Computed values

* Pd5In (space group R32), on the lattice of Ag5In: r²SCAN average nearest-neighbor distance 2.915 angstrom, ⟨d⟩ from the Pd site to its 12 NNs 2.938 angstrom
* Ca2ScSe3 (space group Immm), lattice fixed to that of Ca2LaSe3: r²SCAN average nearest-neighbor distance 2.946 angstrom, ⟨d⟩ from the Sc site to its 6 NNs 2.928 angstrom
* MnSnS4 (space group P2/m), sheared by +4.5% between the [010] and [001] axes: r²SCAN+rVV10 average nearest-neighbor distance 2.398 angstrom, min. Sn–1NN distance 2.506 angstrom, distance from Sn to its farthest first-shell neighbor 2.572 angstrom
* TaPd2 (space group Immm), (001)-plane biaxial strain: +3.6%, cell clamped out of plane: r²SCAN average nearest-neighbor distance 2.804 angstrom, min. Ta–1NN distance 2.825 angstrom, distance from Ta to its farthest first-shell neighbor 2.977 angstrom
* Rb3LaBr6 (space group C2/m), lattice fixed to that of Rb3LaCl6: r²SCAN average nearest-neighbor distance 2.974 angstrom, mean distance between the Br site and its first-shell neighbors 2.881 angstrom
* PdNb2Se6 (space group C2/m), on the lattice of PdNb2S6: r²SCAN+rVV10 average nearest-neighbor distance 2.493 angstrom, ⟨d⟩ from the Se site to its 3 NNs 2.557 angstrom
* TiSiC2 (space group P-4m2), +2% uniaxial strain along [001], other dimensions held: r²SCAN average nearest-neighbor distance 1.959 angstrom, min. C–1NN distance 1.915 angstrom, distance from C to its farthest first-shell neighbor 2.054 angstrom
* Ta10MoW (space group C2/m), (001)-plane biaxial strain: +1.5%, cell clamped out of plane: r²SCAN average nearest-neighbor distance 2.813 angstrom, min. Mo–1NN distance 2.793 angstrom, distance from Mo to its farthest first-shell neighbor 2.898 angstrom
* Rb3CdH5 (space group I4/mcm), (001)-plane biaxial strain: +2.4%, cell clamped out of plane: r²SCAN average nearest-neighbor distance 2.340 angstrom, min. Rb–1NN distance 2.936 angstrom, distance from Rb to its farthest first-shell neighbor 3.396 angstrom
* Sc2ZnSnO6 (space group R3), +2% uniaxial strain along [0001], other dimensions held: r²SCAN average nearest-neighbor distance 2.040 angstrom, min. Sn–1NN distance 2.036 angstrom, distance from Sn to its farthest first-shell neighbor 2.144 angstrom
* Ag2LaAs2 (space group P-3m1), lattice fixed to that of Mg2LaAs2: r²SCAN average nearest-neighbor distance 2.765 angstrom, ⟨d⟩ from the Ag site to its 4 NNs 2.704 angstrom
* L-Mg2NF, (110)-plane biaxial strain: +2%, cell clamped out of plane: GGA-PBEsol average nearest-neighbor distance 2.148 angstrom, min. Mg–1NN distance 2.148 angstrom, distance from Mg to its farthest first-shell neighbor 2.163 angstrom